Compound & Symmetry & System & Theory & Result & observed \\
\hline
W₃MoSSe₇ & P3m1, #156 & - & PBE+D3(BJ) & unit-cell edge length a 3.260 Å; cell parameter along the c axis 25.36 Å & - \\
CdZnO₂ & Pmc2₁, #26 & - & PBE & unit-cell edge length a 3.440 Å; cell parameter along the b axis 6.071 Å; cell parameter along the c axis 5.579 Å; density 5.979 g/cm3; ⟨dNN⟩ 2.057 Å; shortest interatomic distance d_min 1.992 Å & - \\
SnSb₂S₂Te₂ & R3̄m, #166 & Ag substituting for Sn, 25% Ag-doped & r2SCAN & unit-cell edge length a 4.125 Å; cell parameter along the c axis 37.84 Å; ⟨d⟩ from the doped site to its 6 NNs 2.804 Å; atomic volume change ΔΩ/Ω0 -2.236 % & - \\
wurtzite silver(I) bromide & P6₃mc, #186 & - & PBEsol & unit-cell edge length a 4.357 Å; cell parameter along the c axis 7.031 Å; density 5.394 g/cm3; ⟨dNN⟩ 2.655 Å; shortest interatomic distance d_min 2.655 Å & AgBr (Fm-3m): density = 6.47 g/cm³ (single crystal, 293 K) \\
TiIrSi & Pnma, #62 & - & PBEsol & unit-cell edge length a 6.209 Å; cell parameter along the b axis 3.845 Å; cell parameter along the c axis 7.185 Å; density 10.38 g/cm3; ⟨dNN⟩ 2.473 Å; shortest interatomic distance d_min 2.372 Å & - \\
BAl₅N₆ & R3, #146 & - & PBE & unit-cell edge length a 5.269 Å; cell parameter along the c axis 14.62 Å & - \\
LiNaClBr & R3m, #160 & -1.5% biaxial strain in the (0001) plane & PBE & unit-cell edge length a 3.893 Å; cell parameter along the c axis 19.75 Å & - \\
RbLi2H3 & P-3m1 & Cd substituting for Li, 1 in 8 & r2SCAN & unit-cell edge length a 3.332 Å; cell parameter along the c axis 8.539 Å & - \\